TaHf₆ScGe₁₆ [Cmm2] by r²SCAN => shear modulus 74 GPa, Young's modulus 184 GPa
Sn₂RhNiCo₂Mn₂ [R3m] by r²SCAN => shear modulus 80 GPa, Young's modulus 207 GPa
Zr₃ScC₃ [P2/m] by r2SCAN+rVV10 => shear modulus 122 GPa, Young's modulus 293 GPa
paracelsian-type Ga₂SrSi₂O₈ by r²SCAN => shear modulus 35 GPa, Young's modulus 92 GPa
Hf₂LaN₃ [P3̄m1] by GGA-PBEsol => shear modulus 151 GPa, Young's modulus 366 GPa
SnAl₄O₈ [C2/m] by r²SCAN => shear modulus 77 GPa, Young's modulus 200 GPa
VZn₂O₄ [Imma] by r²SCAN => shear modulus 61 GPa, Young's modulus 166 GPa
TiMn₂O₅ [Cmcm] by r2SCAN+U => shear modulus 69 GPa, Young's modulus 179 GPa
Al₂CO [Pna2₁] by r²SCAN => shear modulus 92 GPa, Young's modulus 233 GPa
Na2ZnSiO4 [Pc] by r2SCAN+rVV10 => shear modulus 33 GPa, Young's modulus 89 GPa
Nd2ScSi2 [P4/mbm] by r²SCAN => shear modulus 56 GPa, Young's modulus 136 GPa
AlNiCa₂O₅ [Ima2] by r²SCAN => shear modulus 67 GPa, Young's modulus 174 GPa
TiTh₃N₄ [Pmmm] by r²SCAN => shear modulus 103 GPa, Young's modulus 262 GPa
AlCuPt₂ [P4/mmm] by r²SCAN => shear modulus 82 GPa, Young's modulus 217 GPa
Ru₈HgTl₇O₂₈ [R3̄m] by r²SCAN => shear modulus 80 GPa, Young's modulus 209 GPa
In₂RbCsSb₂Te₂ [P1̄] by r2SCAN+rVV10 => shear modulus 8 GPa, Young's modulus 21 GPa